| Crystal | Symmetry | Method | Field gradient Vzz (As) [×10²¹ V/m²] | Field gradient's asymmetry (As) | Quadrupole coupling size (As) [MHz] | Highest NQR line (As) [MHz] |
|---|---|---|---|---|---|---|
| AuSn3As2 | Immm | r²SCAN | -1.88 | 0.35 | 14.2 | 7.22 |